Computed values

Q: What does r2SCAN+rVV10 give for AuMo6Te6 in C2?
A: The exfoliation energy is 21.8 meV/Å², the exfoliation energy is 68 meV/atom, the layer states at Fermi level is 0.43 per eV per atom, the layer work function is 5.03 eV and the layer thickness between outermost nuclei is 6.42 Å.

Task: estimate the r2SCAN+rVV10 result for Ba6Pd2As in C2/m.
Answer: exfoliation energy 32.4 meV/Å², exfoliation energy 200 meV/atom, exfoliation energy from a better stacking 33.8 meV/Å², layer states at Fermi level 0.70 per eV per atom and layer work function 2.55 eV

Q: What does r2SCAN+rVV10 give for C6H12CaO12Zn in C2/c?
A: The exfoliation energy is 20.2 meV/Å², the exfoliation energy is 31 meV/atom, the exfoliation energy without relaxing the layer is 36.3 meV/Å² and the layer ionisation energy is 6.68 eV.

Task: estimate the r2SCAN+rVV10 result for Y2P in P-3m1.
Answer: exfoliation energy 118.8 meV/Å², exfoliation energy 524 meV/atom, layer states at Fermi level 0.96 per eV per atom, layer work function 3.42 eV and layer thickness between outermost nuclei 3.11 Å

Q: What does r2SCAN+rVV10 give for AgMnTe2 in Ibam?
A: The exfoliation energy is 24.0 meV/Å², the exfoliation energy is 110 meV/atom, the layer states at Fermi level is 0.30 per eV per atom and the layer work function is 5.35 eV.

Task: estimate the r2SCAN+rVV10 result for BiS2 in P21.
Answer: exfoliation energy 43.0 meV/Å², exfoliation energy 203 meV/atom and layer ionisation energy 4.86 eV

Task: estimate the r2SCAN+rVV10 result for TeSe2 in R-3m.
Answer: exfoliation energy 19.0 meV/Å², exfoliation energy 85 meV/atom and exfoliation energy from a better stacking 20.6 meV/Å²

Task: estimate the r2SCAN+rVV10 result for Zn2GaF8 in P-1 (remark: The free layer's work function lies outside the usual range, so it may be wrong).
Answer: exfoliation energy 16.7 meV/Å², exfoliation energy 45 meV/atom, layer states at Fermi level 0.38 per eV per atom and layer work function 9.95 eV

Q: What does r2SCAN+rVV10 give for RhIrTe4 in P2/m?
A: The exfoliation energy is 45.9 meV/Å², the exfoliation energy is 205 meV/atom, the layer states at Fermi level is 0.65 per eV per atom, the layer work function is 5.16 eV and the layer thickness between outermost nuclei is 3.00 Å.

Task: estimate the r2SCAN+rVV10 result for MoTe2 in Pmn21.
Answer: exfoliation energy 21.3 meV/Å², exfoliation energy 78 meV/atom, layer states at Fermi level 0.17 per eV per atom, layer band overlap 0.18 eV and layer work function 4.70 eV

Task: estimate the r2SCAN+rVV10 result for Ba(NH3)2Br2 in R-3m.
Answer: exfoliation energy 24.5 meV/Å², exfoliation energy 58 meV/atom, exfoliation energy without relaxing the layer 30.3 meV/Å² and layer ionisation energy 5.61 eV

Task: estimate the r2SCAN+rVV10 result for Ca2Ni in C2/m.
Answer: exfoliation energy 60.8 meV/Å², exfoliation energy 239 meV/atom, layer states at Fermi level 0.47 per eV per atom, layer work function 2.99 eV and layer net moment 0.11 μB per formula unit

Task: estimate the r2SCAN+rVV10 result for NaAg2TcBr8 in P2/m.
Answer: exfoliation energy 14.6 meV/Å², exfoliation energy 67 meV/atom, layer states at Fermi level 0.32 per eV per atom and layer work function 6.50 eV

Task: estimate the r2SCAN+rVV10 result for Li2ThCl8 in C2/m.
Answer: exfoliation energy 7.2 meV/Å², exfoliation energy 42 meV/atom and layer ionisation energy 8.39 eV

Q: What does r2SCAN+rVV10 give for C9H4CoN2O4 in P21/c?
A: The exfoliation energy is 28.3 meV/Å², the exfoliation energy is 37 meV/atom, the layer ionisation energy is 5.29 eV and the layer electron affinity is 3.42 eV.

Q: What does r2SCAN+rVV10 give for SrTcBr6 in C2/m?
A: The exfoliation energy is 14.0 meV/Å², the exfoliation energy is 80 meV/atom, the layer ionisation energy is 7.07 eV and the layer electron affinity is 5.22 eV.

Q: What does r2SCAN+rVV10 give for GeS in Pmma?
A: The exfoliation energy is 9.5 meV/Å², the exfoliation energy is 33 meV/atom, the exfoliation energy from a better stacking is 15.4 meV/Å² and the layer ionisation energy is 5.23 eV.

Q: What does r2SCAN+rVV10 give for Pb2Fe(CN)6 in P-3?
A: The exfoliation energy is 47.8 meV/Å², the exfoliation energy is 140 meV/atom, the exfoliation energy without relaxing the layer is 73.6 meV/Å² and the layer ionisation energy is 4.75 eV.

Q: What does r2SCAN+rVV10 give for Sr2CoRhSi2 in P-4m2?
A: The exfoliation energy is 54.7 meV/Å², the exfoliation energy is 144 meV/atom, the layer states at Fermi level is 0.83 per eV per atom, the layer work function is 2.80 eV and the layer thickness between outermost nuclei is 5.30 Å.

Q: What does r2SCAN+rVV10 give for Cr2ZrO8 in P-3m1?
A: The exfoliation energy is 24.1 meV/Å², the exfoliation energy is 62 meV/atom, the layer ionisation energy is 8.93 eV and the layer electron affinity is 6.45 eV.

Q: What does r2SCAN+rVV10 give for NbTe3 in Cmcm?
A: The exfoliation energy is 24.5 meV/Å², the exfoliation energy is 67 meV/atom, the exfoliation energy from a better stacking is 27.2 meV/Å², the layer states at Fermi level is 0.37 per eV per atom and the layer work function is 4.42 eV.

Task: estimate the r2SCAN+rVV10 result for C12H8CdN8S2 in P-1.
Answer: exfoliation energy 20.0 meV/Å², exfoliation energy 43 meV/atom, layer ionisation energy 5.87 eV and layer electron affinity 3.10 eV

Task: estimate the r2SCAN+rVV10 result for InGe6Te8 in R-3.
Answer: exfoliation energy 21.0 meV/Å², exfoliation energy 115 meV/atom, layer states at Fermi level 0.83 per eV per atom, layer work function 5.16 eV and layer thickness between outermost nuclei 3.41 Å

Task: estimate the r2SCAN+rVV10 result for GaBi in P4/nmm.
Answer: exfoliation energy 31.6 meV/Å², exfoliation energy 83 meV/atom, layer states at Fermi level 0.32 per eV per atom, layer work function 3.91 eV and layer thickness between outermost nuclei 6.74 Å